crystal; symmetry; system; method; remark; result
SiC; F-43m; helium interstitial at the C-core Lomer edge dislocation, Burgers vector 1/2⟨110⟩, line along ⟨110⟩, glide plane (001), core structure: 5/7 ring, one defect per 12.3 Å of line; HSE06 on r²SCAN geometries; "the same calculation in r2SCAN missed its lab check in Si; the crystal between the cell's cores is strongly sheared"; "dislocation binding energy for a Fermi level 0.34 eV above the valence band maximum, positive if attractive 1.43 eV; dislocation binding energy for a Fermi level 2.18 eV above the valence band maximum, positive if attractive 1.43 eV"
Si; Fd-3m; S on Si's site at the perfect screw dislocation, Burgers vector 1/2⟨110⟩, line along ⟨110⟩, core structure: glide set, reconstructed with a double period, one defect per 15.4 Å of line; HSE06 on r²SCAN geometries; "the same calculation in r2SCAN missed its lab check; the clean core has a lower form, which was corrected for"; "dislocation binding energy with the Fermi level at the middle of the band gap, positive if attractive, defect charge +1 in the bulk and 0 at the dislocation core 1.38 eV; dislocation binding energy of the defect with charge +1, positive if attractive 1.30 eV; dislocation binding energy of the defect with charge 0, positive if attractive 1.73 eV"
AlAs; F-43m; C substituting for As at the Al core of a 30° Shockley partial, Burgers vector 1/6⟨112⟩, line along ⟨110⟩, glide plane (111), core structure: glide set, with its core atoms paired along the line, one defect per 16.1 Å of line; HSE06 on r²SCAN geometries; "the same calculation in r2SCAN missed its lab check in Si; includes the potential of a charged line, which depends on the cell"; "dislocation binding energy for a Fermi level 0.86 eV above the valence band maximum, positive if attractive 1.04 eV; dislocation binding energy for a Fermi level 1.83 eV above the valence band maximum, positive if attractive 0.15 eV"
GaSb; F-43m; Ga-site Zn in the core of the 90° Ga-core Shockley partial, Burgers vector 1/6⟨112⟩, line along ⟨110⟩, glide plane (111), core structure: glide set, with the double-period reconstruction, one defect per 17.3 Å of line; dielectric-dependent r²SCAN hybrid on r²SCAN geometries; "the same calculation in r2SCAN missed its lab check in Si; only the best place tried, as it's hardly bound or is repelled; includes the potential of a charged line, which depends on the cell; an electronic state is unsure"; dislocation binding energy of the defect with charge -1, positive if attractive -0.05 eV
CdTe; F-43m; Te vacancy at the Cd core of the 30° Shockley partial, Burgers vector 1/6⟨112⟩, line along ⟨110⟩, glide plane (111), core structure: glide set, unreconstructed, one defect per 18.5 Å of line; dielectric-dependent r²SCAN hybrid on r²SCAN geometries; the same calculation in r2SCAN missed its lab check in Si; dislocation binding energy with the Fermi level at the middle of the band gap, positive if attractive, defect charge +2 in the bulk and 0 at the dislocation core 0.09 eV
BAs; F-43m; Au substituting for B at the As core of a 90° Shockley partial, Burgers vector 1/6⟨112⟩, line along ⟨110⟩, glide plane (111), core structure: glide set, with the double-period reconstruction, one defect per 13.5 Å of line; r²SCAN; "this method missed its lab check in Si; the core shifts or is rebuilt, so it depends on the defects' spacing; includes the potential of a charged line, which depends on the cell"; dislocation binding energy of the defect with charge -2, positive if attractive 4.03 eV
ZnS; F-43m; S-site O at a perfect (undissociated) screw dislocation, Burgers vector 1/2⟨110⟩, line along ⟨110⟩, core structure: shuffle set, in the middle of a six-membered ring, one defect per 15.2 Å of line; HSE06 on r²SCAN geometries; "the same calculation in r2SCAN missed its lab check in Si; the core shifts or is rebuilt, so it depends on the defects' spacing"; dislocation binding energy of the defect with charge 0, positive if attractive 0.34 eV
Nb; Im-3m; Nb-site Mn impurity at the mixed dislocation (b = 1/2⟨111⟩, character angle 71°), Burgers vector 1/2⟨111⟩, line along ⟨111⟩, glide plane (110), one defect per 8.5 Å of line; RPBE on PBEsol geometries; the same calculation in r2SCAN missed its lab check in other metals; defect–dislocation interaction energy, with attraction counted as positive 0.63 eV
W; Im-3m; Ti substituting for W at a ⟨100⟩ edge dislocation, Burgers vector ⟨100⟩, line along ⟨011⟩, glide plane (011), one defect per 8.9 Å of line; PBEsol; the same calculation in r2SCAN missed its lab check; defect–dislocation interaction energy, with attraction counted as positive 0.22 eV
AlN; P6₃mc; interstitial C at the ⟨a+c⟩ mixed TD, Burgers vector 1/3⟨11-23⟩, line along [0001], glide plane (1-100), lowest core structure found, one defect per 10.0 Å of line; HSE06 on r²SCAN geometries; "the same calculation in r2SCAN missed its lab check in Si; may not be converged with the cell's size"; "dislocation binding energy of the defect with charge 0, positive if attractive 4.86 eV; dislocation binding energy of the defect with charge +2, positive if attractive 5.58 eV; dislocation binding energy of the defect with charge -1, positive if attractive 5.38 eV; dislocation binding energy of the defect with charge -2, positive if attractive 6.05 eV"
Ge; Fd-3m; Ge-site Si at a perfect (undissociated) screw dislocation, Burgers vector 1/2⟨110⟩, line along ⟨110⟩, core structure: glide set, reconstructed with a double period, one defect per 16.1 Å of line; r²SCAN; "this method missed its lab check in Si; only the best place tried, as it's hardly bound or is repelled; the clean dislocation would itself be charged"; dislocation binding energy of the defect with charge 0, positive if attractive 0.02 eV
GaP; F-43m; Si on P's site at the P core of the 30° Shockley partial, Burgers vector 1/6⟨112⟩, line along ⟨110⟩, glide plane (111), core structure: glide set, with its core atoms paired along the line, one defect per 15.4 Å of line; dielectric-dependent r²SCAN hybrid on r²SCAN geometries; "the same calculation in r2SCAN missed its lab check in Si; includes the potential of a charged line, which depends on the cell"; dislocation binding energy of the defect with charge -1, positive if attractive 0.86 eV
InP; F-43m; interstitial nickel at the 90° Shockley partial with an indium core, Burgers vector 1/6⟨112⟩, line along ⟨110⟩, glide plane (111), core structure: glide set, with the double-period reconstruction, one defect per 16.7 Å of line; HSE06 on r²SCAN geometries; "the same calculation in r2SCAN missed its lab check in Si; the clean core has a lower form, which was corrected for; includes the potential of a charged line, which depends on the cell"; "dislocation binding energy for a Fermi level 0.82 eV above the valence band maximum, positive if attractive 0.99 eV; dislocation binding energy for a Fermi level 1.35 eV above the valence band maximum, positive if attractive 0.73 eV"
GaN; P6₃mc; Y_Ga at an a-type edge threading dislocation, Burgers vector 1/3⟨11-20⟩, line along [0001], glide plane (1-100), core structure: 8 ring, one defect per 10.4 Å of line; r²SCAN; "this method missed its lab check in Si; the clean core has a lower form, which was corrected for; the core shifts or is rebuilt, so it depends on the defects' spacing"; "dislocation binding energy for a Fermi level 0.5 eV above the valence band maximum, positive if attractive 3.14 eV; dislocation binding energy for a Fermi level 2.03 eV above the valence band maximum, positive if attractive 3.14 eV"
GaAs; F-43m; interstitial H at the full screw dislocation core, Burgers vector 1/2⟨110⟩, line along ⟨110⟩, core structure: glide set, reconstructed with a double period, one defect per 16.0 Å of line; dielectric-dependent r²SCAN hybrid on r²SCAN geometries; the same calculation in r2SCAN missed its lab check in Si; dislocation binding energy of the defect with charge +1, positive if attractive 1.40 eV
BP; F-43m; B-site P in the core of the 30° B-core Shockley partial, Burgers vector 1/6⟨112⟩, line along ⟨110⟩, glide plane (111), core structure: glide set, with its core atoms paired along the line, one defect per 12.8 Å of line; HSE06 on r²SCAN geometries; "the same calculation in r2SCAN missed its lab check in Si; includes the potential of a charged line, which depends on the cell"; "dislocation binding energy for a Fermi level 0.16 eV above the valence band maximum, positive if attractive 1.85 eV; dislocation binding energy for a Fermi level 1.69 eV above the valence band maximum, positive if attractive 1.78 eV"